TiFeGe [No. 139] was studied in DFT (r2SCAN), where its electrons per atom (filled shells, Ge 4p) equals 3.3 and its band centre from the Fermi level (filled shells, Ge 4p) equals -3.38 eV.
C14H12N2O10Zn [No. 14] was studied in r²SCAN+rVV10, where its electrons per atom (filled shells, N 2p) equals 3.6, its band centre from the valence band top (filled shells, N 2p) equals -4.50 eV, its electrons per atom (filled shells, H 1s) equals 0.5, its band centre from the valence band top (filled shells, H 1s) equals -6.43 eV, its electrons per atom (filled shells, Zn 3d) equals 10 and its band centre from the valence band top (filled shells, Zn 3d) equals -3.79 eV.